{"formula": "pentafluorophenylsilver (AgC6F5)", "sg": "Cmcm, #63", "case": "F-site S, Wyckoff position 8g (0.24, 0.4, 0.25), chemical potential limit giving the lowest defect formation energy", "xc": "r2SCAN+rVV10 with HSE06 band edges", "E_form at the VBM (q = +1) [eV]": 1.00, "E_form at the VBM (q = 0) [eV]": 1.08, "E_form at the VBM (q = -1) [eV]": 2.82}
{"formula": "Ca2BiVO6", "sg": "Cmc21", "case": "Li on Ca's site, in the growth that favours it most", "xc": "r2SCAN with HSE06 band edges", "remark": "further charges may be stable", "E_form at the VBM (q = +1) [eV]": 1.28, "E_form at the VBM (q = -1) [eV]": 2.34}
{"formula": "inverse spinel magnesium gallate", "sg": "Imma, #74", "case": "O self-interstitial", "xc": "r2SCAN with HSE06 band edges", "remark": "further charges may be stable", "PL FWHM (300 K, electron capture, initial charge +1) [eV]": 0.74}
{"formula": "Ca10Si6F", "sg": "I-42m, #121", "case": "(001) surface plane, terminated by half a plane of Si2F over 2 Ca", "xc": "DFT (r2SCAN)", "surface energy σ [J m⁻²]": 0.9}
{"formula": "Cd4Te2SeS", "sg": "I-42m, #121", "case": "(110) surface plane, terminated by Cd2Te2 over Cd2SeS, from the bulk band edges", "xc": "r2SCAN+rVV10", "ionisation energy [eV]": 5.8}
{"formula": "TbAuIn", "sg": "P-62m, #189", "case": "(11-21) surface plane, terminated by 2 Au over 2 Tb", "xc": "DFT (r2SCAN)", "electron work function [eV]": 3.6}
{"formula": "ThCl4", "sg": "I41/amd", "case": "La on Th's site, in the growth that favours it most", "xc": "r2SCAN+rVV10 with HSE06 band edges", "remark": "further charges may be stable", "E_form at the VBM (q = 0) [eV]": 1.60, "E_form at the VBM (q = -1) [eV]": 2.82}
{"formula": "zinc-blende indium phosphide", "sg": "F-43m, #216", "case": "complex formed by the P vacancy and P-site N", "xc": "hybrid DFT (HSE06)", "metastable (-1/0) CTL above the VBM [eV]": 0.98, "metastable (-1/0) CTL below the CBM [eV]": 0.37}
{"formula": "Ba2RhZn", "sg": "R3m, #160", "xc": "r2SCAN+rVV10", "relaxation strain of the exfoliated layer [%]": 0.7, "repeat distance per layer in the bulk [Å]": 8.35, "minimum interatomic separation between neighbouring layers [Å]": 4.87}
{"formula": "polar orthorhombic hafnium oxide", "case": "Cu_i migration, q=+1", "xc": "CCSD(T) embedded in RPA+", "remark": "this method missed its lab check", "migration barrier along [0 0 1] [eV]": 1.15}
{"formula": "HfZrAu", "sg": "I4mm, #107", "case": "(101) surface plane, terminated by Zr over Hf", "xc": "DFT (r2SCAN)", "electron work function [eV]": 3.5}
{"formula": "sapphire (alumina)", "case": "complex formed by Al-site Zr and Al-site Zn", "xc": "hybrid DFT (HSE06)", "pair binding energy (Fermi energy at the valence band edge, energy released on pairing) [eV]": -0.17, "pair binding energy (Fermi energy at mid-gap, energy released on pairing) [eV]": 0.72, "pair binding energy (neutral defects, energy released on pairing) [eV]": 5.84}